Calculated properties

[r2SCAN+rVV10] α-cristobalite SiO2(101) with 4.9 single silanols per nm², band of the O-H stretch of OH bonded to Si (one mode per cell) at the reacting site before the step O-SiMe3* + ZrCp(NMe2)3 → O-Zr(C5H5)(NMe2)2* + SiMe3(NMe2) (earlier: SiMe3(NMe2) binds at O-H and loses NMe2 as HNMe2), 1.6 nm² cell: mean length of the stretching bonds = 0.963 Å, Cartesian force constant between the bond's two atoms (along the bond) = 48.9 eV/Å²